Calculated properties

Cr on Ga's site in wurtzite GaN (P63mc) (charge 0, spin 3/2, about C1 symmetry) was studied in PBEsol on HSE06 geometries, where its total net spin on chromium atoms equals 2.59 electrons, its total net spin on gallium atoms equals 0.20 electrons and its total net spin on nitrogen atoms equals 0.20 electrons. Within HSE, Cr on the Si site in alpha-quartz SiO₂ (P3₂21) (charge -1, spin 3/2, about C2 symmetry) is found to have a total net spin on chromium atoms of 2.75 electrons, a total net spin on oxygen atoms of 0.21 electrons and a total net spin on silicon atoms of 0.03 electrons. Within DD-PBE0 on HSE06 geometries, Cr at a substitutional site in diamond cubic Si (Fd3̄m) (charge 0, spin 1, about Td symmetry) (remark: may be spin-contaminated) is found to have a total net spin on chromium atoms of 3.00 electrons and a total net spin on silicon atoms of -1.00 electrons.